Ti3CO3 (space group P2_1/m)
functional: r2SCAN
ΔEf: -2.5 eV/atom

Zn2GeTe4 (space group I-4)
functional: r²SCAN+rVV10
ΔEf: -0.3 eV/atom

BaRhSn4 (space group Pmma)
functional: r2SCAN
ΔEf: -0.4 eV/atom

AcAlO3 (space group Pm-3m)
functional: HSE06
ΔEf: -3.4 eV/atom

lithium aluminum selenide (space group I-42d)
functional: r²SCAN+rVV10
ΔEf: -1.2 eV/atom

Mg2RuSi2 (space group C2/m)
functional: r²SCAN+rVV10
ΔEf: -0.4 eV/atom

ZnBeTe2 (space group P-4m2)
functional: HSE06+D3
ΔEf: -0.5 eV/atom

Ni3PdSi4 (space group P2_1/m)
functional: r2SCAN
ΔEf: -0.5 eV/atom